| Formula | System | Functional | Remark | Segregation energy from the same sort of site in bulk Al3Sc (negative if bound) at the most stable site [eV] |
|---|---|---|---|---|
| Mg on the Al site at the Σ5 (210)[001] symmetric tilt grain boundary of L1_2 Al3Sc | areal solute density 0.89 atoms/nm² | r2SCAN meta-GGA | not checked against measurements | -0.19 |